Calculated properties

Crystal  Space group  Case  Theory  Remark  Result
LaRuSn intermetallic  -  thin (001)-oriented layer, thickness t ≈ 10 Å (ordered-cell indices), Lu substitution at the outermost La sites  HSE06 hybrid DFT  -  electronic density of states near the Fermi level (within about 0.2 eV) 0.438 states/eV per atom
AgCu4Al3  P3m1  (11-20) surface, 5.5 Å film  HISS  doubtful: the k-mesh, or the interpolation on it, may be too coarse  electronic density of states near the Fermi level (within about 0.2 eV) 0.279 states/eV per atom
calcium palladium phosphide (CaPd4P2)  #136  (001) slab, 5.5 Å thick film  rev-vdW-DF2  doubtful  electronic density of states near the Fermi level (within about 0.2 eV) 0.768 states/eV per atom
NiSTe  #156  nanosheet, 2 ML  rVV10  -  electronic density of states near the Fermi level (within about 0.2 eV) 0.530 states/eV per atom
PtAu3  P-6m2  (11-20) surface, 5.6 Å film  DFT (PBEsol)  -  electronic density of states near the Fermi level (within about 0.2 eV) 0.482 states/eV per atom
strontium iridium oxide (Sr2IrO3)  -  thin (100)-oriented layer, ≈7-Å-thick layer, indices in the ordered crystal's lattice basis  HSE06 hybrid DFT  -  electronic density of states near the Fermi level (within about 0.2 eV) 0.316 states/eV per atom
SrZn3  R-3m  -  DFT (PBEsol)  -  electronic density of states near the Fermi level (within about 0.2 eV) 0.482 states/eV per atom; Fermi-surface average of v_F 6.671 10⁵ m/s; VRH shear modulus G 24.33 GPa; Young's modulus E in the Hill approximation 62.37 GPa; C11 118.0 GPa; C12 34.08 GPa
MoCr2 intermetallic  #194  (10-10) slab, 12.4 Å thick film  DFT (PBEsol)  -  electronic density of states near the Fermi level (within about 0.2 eV) 1.326 states/eV per atom
Ta5Sn  -  (010) film, about 14 Å thick ({110} on the underlying cubic axes), with Nb for the outermost Ta  HSE06 hybrid DFT  -  electronic density of states near the Fermi level (within about 0.2 eV) 0.658 states/eV per atom
Zr5Rh4Cu intermetallic  #123  -  r²SCAN+SOC  -  electronic density of states near the Fermi level (within about 0.2 eV) 0.837 states/eV per atom
Au4Al intermetallic  #198  (001) slab, 6.9 Å thick film  N12  doubtful  electronic density of states near the Fermi level (within about 0.2 eV) 0.345 states/eV per atom
Mn2Co2SiGe  P-6m2  (11-20) surface, 6.0 Å film  vdW-DF2  -  electronic density of states near the Fermi level (within about 0.2 eV) 1.050 states/eV per atom; spin polarization near E_F -0.51 %; highest spin magnetic moment among all atomic sites 2.445 μ_B
Ag4Sn intermetallic  #87  -  HSE06 hybrid DFT  -  electronic density of states near the Fermi level (within about 0.2 eV) 0.217 states/eV per atom
CePdIn4  Cmcm  (110) surface, 4.4 Å film  DFT (PBEsol)  -  electronic density of states near the Fermi level (within about 0.2 eV) 2.706 states/eV per atom; highest spin magnetic moment among all atomic sites 0.838 μ_B
Y2Zr2N3  C2/m  (001) surface, 5.5 Å film  GAM  -  electronic density of states near the Fermi level (within about 0.2 eV) 0.966 states/eV per atom
NbPd4 intermetallic  #87  (100) slab, 15.6 Å thick film  WC  -  electronic density of states near the Fermi level (within about 0.2 eV) 0.682 states/eV per atom